Computed values

We ran r²SCAN+rVV10 with HSE06 band edges on the Fm-3m AgCl(110)/R-3m SrUO4(11-20) interface, lattice match 2 and found that its valence band offset of AgCl with respect to SrUO4 is 1.72 eV and its conduction band offset of AgCl with respect to SrUO4 is 0.715 eV.

We ran r²SCAN+rVV10 on I4/mmm Pa(112) grown on Fm-3m Cu(111), lattice match 3 and found that its work of interfacial separation is 3.19 J m-2, its shortest distance across the interface is 2.60 Å and its contact potential is -1.41 eV.

When Fm-3m Au(110) grown on Ibam Ba2ZnBi2(010), lattice match 2 is calculated with r²SCAN+rVV10 (remark: this method failed a lab check: work of separation), the work of interfacial separation is 1.39 J m-2.

We ran r²SCAN+rVV10 with HSE06 band edges on the P4/nmm LaCuOS(102)/P-4m2 InGaP2(100) [zincblende (110)] interface and found that its valence band offset of LaCuOS with respect to InGaP2 is -0.124 eV and its conduction band offset of LaCuOS with respect to InGaP2 is 0.952 eV.

When P6/mmm YGa2(11-20) grown on Fddd TiSi2(001) is calculated with r²SCAN+rVV10, the work of interfacial separation is 2.63 J m-2, the shortest distance across the interface is 2.48 Å and the contact potential is 0.572 eV.

When Na2Cd3Cl8 in R-3m is calculated with hybrid DFT (HSE06), the computed min. direct gap is 5.03 eV.

We ran r²SCAN+rVV10 on Ia-3 Tm2O3(110) grown on Fm-3m CaF2(110) and found that its work of interfacial separation is 2.07 J m-2, its shortest distance across the interface is 2.22 Å and its interfacial dipole is 0.654 eV.

We ran r²SCAN+rVV10 on P6_3/mmc Er(10-11) grown on I-42d CdSiAs2(110) (remark: this method failed a lab check: work of separation) and found that its work of interfacial separation is 2.90 J m-2.

We ran r²SCAN+rVV10 on I-42d CdGeAs2(110) grown on I-43m Li3NbO4(110) and found that its work of interfacial separation is 0.616 J m-2, its shortest distance across the interface is 1.94 Å and its interfacial dipole is 1.66 eV.

When an AlxGa1−xSb (x = 0.9375)/GaSb heterostructure, coherently strained to (110)-oriented GaSb is calculated with HSE06 with spin–orbit coupling, the conduction band offset of GaSb with respect to Al0.9375Ga0.0625Sb is -0.411 eV, the valence band offset of Al0.9375Ga0.0625Sb with respect to GaSb is -0.395 eV, the computed Eg(Al0.9375Ga0.0625Sb) is 1.40 eV and the computed Eg(GaSb) is 0.593 eV.

When P4/mmm MnPt(001) grown on F-43m AlAs(100) is calculated with r²SCAN+rVV10, the shortest distance across the interface is 2.52 Å.

When P4_2/mnm FeF2(110) grown on I4/mmm Na2HgO2(001) is calculated with r²SCAN+rVV10, the work of interfacial separation is 0.810 J m-2, the shortest distance across the interface is 2.00 Å and the interfacial dipole is 2.89 eV.

When ordered Hf0.4Zr0.4Ti0.2 in Cmcm (partner: GaN(10-10), face: (0 1 0)) is calculated with r²SCAN+rVV10, the adhesion energy per unit area on GaN(10−10) at the r²SCAN+rVV10 level is 3.94 J m-2, the ratio of work of adhesion to work of cohesion for the interface with GaN(10−10) (DFT, r2SCAN+rVV10) is 0.96 and the interfacial energy with GaN(10−10) (r2SCAN+rVV10) is 0.19 J m-2.

We ran r²SCAN+rVV10 on I-42d CuGaTe2(110) grown on F-43m BAs(110) and found that its work of interfacial separation is 0.859 J m-2, its shortest distance across the interface is 1.98 Å and its interfacial dipole is -0.783 eV.

We ran r²SCAN+rVV10 on Pm-3m ThTe(111) on R-3m NiCl2(0001) and found that its shortest distance across the interface is 2.80 Å and its interfacial dipole is -1.84 eV.

We ran r²SCAN+rVV10 on TiN(001) on a Zr-terminated orthorhombic perovskite-structured CaZrO3(010) substrate (remark: this method failed a lab check: a work of adhesion's change between two substrates) and found that its work of separation (WoS) is 2.06 J m-2 and its min(W_sep, 2γ_metal) is 2.06 J m-2.

We ran r²SCAN+rVV10 with HSE06 band edges on F-43m CdSe(100) contacted by P4/mmm NbIr(110) (remark: this method failed a lab check: a barrier's change between two metals on one substrate) and found that its Schottky barrier to the conduction band is 0.445 eV and its Schottky barrier to the valence band is 0.945 eV.

When P6_3/mmc Ta2AlC(0001) grown on Fm-3m Cu(111) is calculated with r²SCAN+rVV10, the work of interfacial separation is 4.58 J m-2, the shortest distance across the interface is 2.49 Å and the contact potential is 0.255 eV.

When Pm-3m PrHg(100) grown on Pca2_1 Bi2MoO6(100) is calculated with r²SCAN+rVV10 (remark: this method failed a lab check: work of separation), the work of interfacial separation is 3.49 J m-2.

When Li2ScZn4 in I4/mmm is calculated with DFT (r2SCAN), the shear modulus is 31 GPa and the Young's modulus is 80 GPa.

We ran r²SCAN+rVV10 on Fm-3m Co2MnGe(100) on P4/nmm PrOCl(001) (remark: this method failed a lab check: work of separation) and found that its work of interfacial separation is 0.841 J m-2.

When R-3m RbErS2(10-14) grown on F-43m SiC(110) is calculated with r²SCAN+rVV10, the work of interfacial separation is 1.29 J m-2, the shortest distance across the interface is 2.28 Å and the interfacial dipole is -2.15 eV.

We ran r²SCAN+rVV10 on Fdd2 Au2O3(010) grown on P2_1/c SrNb2O6(010) and found that its work of interfacial separation is 1.73 J m-2, its shortest distance across the interface is 1.97 Å and its interfacial dipole is 0.669 eV.

When the F-43m ZnSe(110)/P6_3mc GaN(11-20) interface is calculated with r²SCAN+rVV10 with HSE06 band edges, the valence band offset of ZnSe with respect to GaN is 0.477 eV and the conduction band offset of ZnSe with respect to GaN is -0.381 eV.

When the R-3m RbTbS2(10-14)/P-4m2 Si3Ge(210) [diamond structure (310)] interface is calculated with r²SCAN+rVV10 with HSE06 band edges (remark: 4f levels left out), the valence band offset of RbTbS2 with respect to Si3Ge is -1.40 eV and the conduction band offset of RbTbS2 with respect to Si3Ge is 0.897 eV.

When Fm-3m Ir(100) grown on I4/mmm Sr2TiO4(001) is calculated with r²SCAN+rVV10, the shortest distance across the interface is 2.21 Å and the interfacial dipole is 3.97 eV.

When Fm-3m TbTe(100) on Fddd RuAl2(111) is calculated with r²SCAN+rVV10, the shortest distance across the interface is 2.81 Å and the interfacial dipole is -1.06 eV.

When I4/mmm Sr4P2O(001) contacted by Fm-3m Pt(111), lattice match 3 is calculated with r²SCAN+rVV10 with HSE06 band edges (remark: this method failed a lab check: a barrier's change between two metals on one substrate), the Schottky barrier to the conduction band is 0.750 eV and the Schottky barrier to the valence band is 1.16 eV.

When Ag(001) on Nb2O5(111) (B-type pentoxide structure) is calculated with r²SCAN+rVV10 (remark: this method failed a lab check: a work of adhesion's change between two substrates), the work of separation (WoS) is 0.730 J m-2, the min(W_sep, 2γ_metal) is 0.729 J m-2 and the contact angle is 116 °.

When RuTa on top of amorphous HfO2 is calculated with r²SCAN with HSE06 band edges (remark: a learned potential made the glass; doubtful), the Schottky barrier to the valence band is 3.93 eV.

When Ibam SiSe2(110) grown on Cmcm Sr2Ta2O7(010), lattice match 2 is calculated with r²SCAN+rVV10, the work of interfacial separation is 0.238 J m-2, the shortest distance across the interface is 2.95 Å and the interfacial dipole is -0.480 eV.

We ran DFT (r2SCAN) on K on AlGaAs2(110) and found that its interfacial energy is -0.0596 J m-2.